Calculated properties

transition-state theory on optB88-vdW//r2SCAN+rVV10 run on clean (111) facet of Cu, RuO4 adsorbed on a full inhibitor layer of butyltrihydroxysilane (bound by Si(nBu)(OH)3 → SiC4H11O3* + ½ H2; 5.4 per nm²), less one molecule per cell,, A = 1.48 nm², P = 10 Pa (remark: not checked against measurements; it binds more strongly between the inhibitors; the reference layer relaxed to a lower form; with estimated vibrations) finished: log₁₀ of the equilibrium fractional surface coverage of the undissociated molecule at 250 °C, reactions excluded = -2.7
optB88-vdW//r2SCAN+rVV10 run on clean (0001) facet of Ru, reaction HfCl4 → HfCl3* + Cl* at a full inhibitor layer of benzenethiol (bound by PhSH → C6H5S* + ½ H2; 1.9 per nm²), less one molecule per cell,, supercell area of 1.57 nm² (remark: not checked against measurements) finished: transition-state energy relative to the separated reactants = -2.25 eV, transition-state energy relative to the adsorbed state = 0.33 eV, ΔETS = ETS(with inhibitor) − ETS(without inhibitor), best site on each surface = -0.01 eV, energy change of reaction from isolated reactants to adsorbed products = -2.37 eV
transition-state theory on rev-vdW-DF2//r2SCAN+rVV10 run on amorphous HfO2 with 6.7 OH per nm², reaction OH* + OctSH → C8H17S* + H2O (OctSH = 1-octanethiol), 2.39 nm² cell, gas at 10 Pa (remark: this method missed its lab check on sticking probabilities; a lower path may exist; one patch of a glass that a learned potential made) finished: log10(r_net / s⁻¹) per site at 150 °C, competing reactions neglected = 0.8, log10(r_net / s⁻¹) per site at 250 °C, competing reactions neglected = 0.8, log10(r_net / s⁻¹) per site at 350 °C, competing reactions neglected = 0.8, log10(r_net / s⁻¹) per site at 450 °C, competing reactions neglected = 0.7
rev-vdW-DF2//r2SCAN+rVV10 run on TiN(100) (clean surface), reaction [C11H19O2]* + Mo(CO)6 → [C11H19O2]Mo(CO)5* + CO at a full inhibitor layer of 2,2,6,6-tetramethyl-3,5-heptanedione (enol) (bound by Hthd → C11H19O2* + ½ H2; 1.7 per nm²), supercell area of 1.78 nm² (remark: not checked against measurements; from a constrained structure, not a true saddle; its electronic state is in doubt) finished: transition-state energy relative to the adsorbed state = 2.57 eV
transition-state theory on r2SCAN+rVV10 run on clean (110) facet of W, reaction [C3H5O]* + MoCl5 → Cl* + [C3H5O]MoCl4 at a full inhibitor layer of acetone (bound by acetone → C3H5O* + ½ H2; 4.7 per nm²), A = 1.48 nm², P = 10 Pa (remark: not checked against measurements; each molecule is taken to wait as the bound ion; with estimated vibrations) finished: Arrhenius activation energy for product desorption into the gas phase at 400 °C = 1.69 eV, log10(A_des / s⁻¹) for the gaseous product at 400 °C = 20.2, log10 k_des (k_des in s⁻¹) for the gaseous product at 400 °C = 7.5
HSE06-D3(BJ)//r2SCAN+rVV10 run on a-Al2O3 with a surface OH coverage of 7.2 per nm², MoO2Cl2 adsorbed on a full inhibitor layer of butylsilane (bound by SiH3(nBu) + H* → SiC4H11* + H2; 2.7 per nm²), less one molecule per cell,, supercell area of 1.11 nm² (remark: not checked against measurements; one patch of a glass that a learned potential made; the slab has a lower form) finished: adsorption energy of the intact molecule, negative when bound = -0.91 eV
transition-state theory on r2SCAN+rVV10 run on Mo native oxide, modeled as a-MoO3 with 4.1 OH/nm², reaction [C2H5O]* + Ru(tmm)(CO)3 → [C2H5O]Ru(tmm)(CO)2* + CO (Ru(tmm)(CO)3 = tricarbonyl(trimethylenemethane)ruthenium) at a full inhibitor layer of ethanol (bound by EtOH + OH* → C2H5O* + H2O; 3.4 per nm²), less one molecule per cell,, A = 1.46 nm², P = 10 Pa (remark: not checked against measurements; from a constrained structure, not a true saddle; one patch of a glass that a learned potential made; with estimated vibrations) finished: log10 of the prefactor of the reaction from the adsorbed state in s⁻¹ at 250 °C = 13.4, log10 of the rate constant from the adsorbed state in s⁻¹ at 250 °C = -4.4
transition-state theory on HSE06-D3(BJ)//r2SCAN+rVV10 run on methylated amorphous SiO2 (a model of SiOCH), with 2.8 Si-CH3 and 1.4 OH per nm², carrying the product of O-H* + MoCp2H2 → O-MoH2(C5H5)* + CpH, reaction MoH2(C5H5)* + H2 → MoH3* + CpH, A = 1.45 nm², P = 10 Pa (remark: not checked against measurements; a higher saddle may lie on the way; an unconfirmed saddle; one patch of a glass that a learned potential made; the slab may have a lower form) finished: log10(r_net / s⁻¹) per site at 150 °C, competing reactions neglected = -25.8, log10(r_net / s⁻¹) per site at 250 °C, competing reactions neglected = -19.3, log10(r_net / s⁻¹) per site at 350 °C, competing reactions neglected = -14.9, log10(r_net / s⁻¹) per site at 450 °C, competing reactions neglected = -11.7
transition-state theory on r2SCAN+rVV10 run on β-Si3N4(0001) surface terminated with 6.0 Si-H and 6.0 NH groups per nm², reaction Si-H* + Ru(tmm)(CO)3 → Si-Ru(CO)3(tmm·H)* (Ru(tmm)(CO)3 = tricarbonyl(trimethylenemethane)ruthenium), A = 1.50 nm², P = 10 Pa (remark: this method missed its lab check on sticking probabilities; from a constrained structure, not a true saddle; with estimated vibrations) finished: log10 of the prefactor of the reaction from the adsorbed state in s⁻¹ at 250 °C = 11.3, log10 of the rate constant from the adsorbed state in s⁻¹ at 250 °C = -7.8
r2SCAN+rVV10 run on clean (111) facet of Rh, reaction MoO2Cl2 → MoO2Cl* + Cl* at a full inhibitor layer of butanethiol (bound by BuSH → C4H9S* + ½ H2; 7.0 per nm²), supercell area of 0.99 nm² (remark: not checked against measurements; an inhibitor lifts off the surface, over an unknown barrier; an unconfirmed saddle; includes a rearrangement of the surface; r2SCAN+rVV10's magnetism here may be an artefact; the inhibitors move aside, over an unknown barrier) finished: transition-state energy relative to the separated reactants = 1.21 eV, transition-state energy relative to the adsorbed state = 1.75 eV